Q: What does PBEsol give for a (001)-oriented B20 rhodium monogermanide surface (7.3 Å film)?
A: The nearest-neighbor distance averaged over all atoms is 2.478 angstrom, the distance between the top and bottom atomic planes of the slab is 5.520 angstrom and the shortest interatomic contact is 2.450 angstrom.

Task: estimate the PBE result for a (11-20)-oriented rhombohedral SrPbCl4 surface in No. 166 (5.0 Å film).
Answer: ionization energy 6.99 eV

Task: estimate the PBEsol result for a (100)-oriented orthorhombic VTaO4 surface in No. 65 (6.6 Å film).
Answer: electronic DOS in a window of about ±0.2 eV centered on the Fermi energy 0.321 states/eV per atom, spin polarisation near the Fermi level 43.00 % and maximum atom-resolved spin moment 1.462 μ_B

As measured, Mg0.5Zn0.5O (alloy) has a band gap of 4.5 eV (film).
Task: estimate the HSE06@PBE result for a (110)-oriented tetragonal ordered Mg0.5Zn0.5O surface in No. 123 (8.4 Å film).
Answer: computed E_gap 3.15 eV

Task: estimate the PBE result for Br substituting for Se in In3Ga2Te3Se2 in C2/m (16.7% Br).
Answer: cell parameter a 13.52 angstrom, unit cell dimension b 6.049 angstrom, lattice constant c 9.551 angstrom, mean dopant–neighbour distance over the 6 closest atoms 3.186 angstrom and per-atom volume change ΔV/V_0 2.261 %

Q: What does PBEsol give for orthorhombic Ti3VMn4B4 in No. 38?
A: The formation enthalpy is -0.51 eV per atom.

Task: estimate the optB88-vdW result for a sheet of Sb2Te3 in R-3m (2 layers).
Answer: energy of cleavage 0.40 J m-2

Q: What does LDA give for orthorhombic TiNiGe2 in No. 31?
A: The electronic DOS in a window of about ±0.2 eV centered on the Fermi energy is 0.470 states/eV per atom.

Task: estimate the revPBE+D3(BJ) result for the V_{Cd}^{×} defect (site 6 of 6) in trigonal Cd6SSe4Te in No. 156 (36-atom cell) (remark: doubtful: the moment doesn't fit the electron count, so bands are partly filled on this k-mesh).
Answer: total magnetic moment per cell 0.609 μ_B and maximum atom-resolved spin moment 0.195 μ_B

Q: What does PET-OMat-S (machine-learned potential) give for orthorhombic Nb2VSi6 in No. 21?
A: The Voigt–Reuss–Hill shear modulus is 122.7 GPa and the Young's modulus (Voigt–Reuss–Hill average) is 297.0 GPa.

Q: What does PBE+D4 give for a sheet of GaS in R-3m (2 layers)?
A: The m_h* (harmonic average over directions) is 4.135 m_e.

Q: What does PBEsol+D3 give for hexagonal ordered GaTe0.5Se0.5 in No. 187 (remark: doubtful)?
A: The C44 is 16.54 GPa and the Poisson's ratio from the Hill-averaged bulk and shear moduli is 0.258.

Q: What does revPBE give for the (110) surface of TiPdSi2 in Pmc21 (8.8 Å film)?
A: The WF is 4.40 eV.

Task: estimate the r²SCAN result for rhombohedral indium metal in No. 166.
Answer: electronic DOS in a window of about ±0.2 eV centered on the Fermi energy 0.367 states/eV per atom and Fermi velocity averaged over the Fermi surface 16.47 10⁵ m/s

Task: estimate the SevenNet-l3i5+D3(BJ) (machine-learned potential) result for trigonal lanthanum yttriate in No. 156.
Answer: formation enthalpy -3.53 eV per atom

Q: What does PET-OMat-S (machine-learned potential) give for a sheet of HfSnSe4 in P2/m (1 layer) (remark: doubtful: it includes the strain energy of another functional's geometry)?
A: The formation enthalpy is -0.80 eV per atom.

Task: estimate the HSE06 result for the V_{Sc}^{×} defect in tetragonal ordered Sc0.5Al0.5N in No. 123 (32-atom cell).
Answer: computed widest DOS gap near the Fermi level E_F 2.423 eV and computed ε(lowest unoccupied) − ε(highest occupied) 0.000 eV

Q: What does PBEsol give for a (001) slab of hafnium(IV) carbide (about 12 Å thick, with V for the outermost Hf)?
A: The nearest-neighbor distance averaged over all atoms is 2.108 angstrom, the thickness t measured between outermost atomic centres is 8.935 angstrom and the separation between a replacement atom and the closest atom in the rest of the thin film is 1.917 angstrom.

Q: What does PBE give for the Ge_{In} defect in WZ indium monophosphide (1 in 18) (remark: doubtful)?
A: The total magnetic moment per cell is 0.225 μ_B and the maximum atom-resolved spin moment is 0.024 μ_B.

Task: estimate the PW91 result for a (010)-oriented monoclinic ordered TiSi0.5Ge0.5 surface in No. 12 (7.3 Å film) (remark: doubtful: it includes the strain energy of another functional's geometry).
Answer: E_surf 1.49 J m-2

Q: What does r²SCAN give for a two-dimensional (2D) nanosheet of trigonal HfSSe in No. 156 (1 layer) (remark: doubtful: it includes the strain energy of another functional's geometry)?
A: The formation enthalpy is -1.68 eV per atom.

Task: estimate the r²SCAN result for a two-dimensional (2D) nanosheet of CdCl2-type manganous chloride (3 layers) (remark: not the ground state).
Answer: electron affinity 4.08 eV

Task: estimate the PBE result for the Al_{Si} defect in tetragonal WGeSi in No. 107 (1 in 9).
Answer: cell parameter a 3.290 angstrom, lattice constant c 8.110 angstrom, mean dopant–neighbour distance over the 10 closest atoms 2.707 angstrom and per-atom volume change ΔV/V_0 0.462 %

Q: What does PBE give for the V_{Hg}^{×} defect in hexagonal NaLiHg in No. 187 (36-atom cell)?
A: The electronic DOS in a window of about ±0.4 eV centered on the Fermi energy is 0.464 states/eV per atom.

Q: What does PBEsol give for monoclinic CuAgTl2Sn4P8 in No. 5?
A: The cell volume per atom is 24.2 Å³ per atom.

Q: What does PBEsol give for the (010) surface of AuCuIn2O4 in C2/m (6.6 Å film)?
A: The electron affinity is 4.51 eV.

Task: estimate the PBEsol result for a neutral Nb-on-Si antisite (site 2 of 2) in ScSi2NbO8 in I-4m2 (36-atom cell).
Answer: computed widest DOS gap near the Fermi level E_F 3.036 eV and computed ε(lowest unoccupied) − ε(highest occupied) 0.000 eV

Task: estimate the r²SCAN+rVV10 result for rhombohedral ordered InSe0.25S0.75 in No. 160 (remark: doubtful: the cell and its end members may not have kept one structure).
Answer: ΔE_mix vs. R3m InSe and R3m InS 4.764 meV per atom

Task: estimate the PBE result for rhombohedral ordered Si0.5Ge2.5N4 in No. 166.
Answer: m_h* (harmonic average over directions) 0.781 m_e, Γ-point frequency of the computational cell's topmost phonon branch 822.0 1/cm and ΔE_mix vs. Fd-3m Si3N4 and Fd-3m Ge3N4 2.157 meV per atom

Q: What does PBEsol give for a (100)-oriented tetragonal In2GaSb3 surface in No. 119 (9.0 Å film)?
A: The ionization energy is 4.52 eV.

Q: What does r²SCAN give for the Ga_{As}^{×} defect in trigonal ordered GaAs0.5Sb0.5 in No. 156 (36-atom cell)?
A: The electronic DOS in a window of about ±0.4 eV centered on the Fermi energy is 0.183 states/eV per atom.

Experimentally, Cu3Sn (Pmmn) has a formation enthalpy of -32.8 kJ/mol (orthorhombic Cu3Ti type).
Q: What does PBEsol give for epsilon-Cu3Sn in No. 59?
A: The formation enthalpy is -0.03 eV per atom.